DFT results

r2SCAN gives Y4AgZn3 (space group P4/mmm) a dip position in the reflection spectrum of 390 nm and a reflectivity at the dip of 44 %.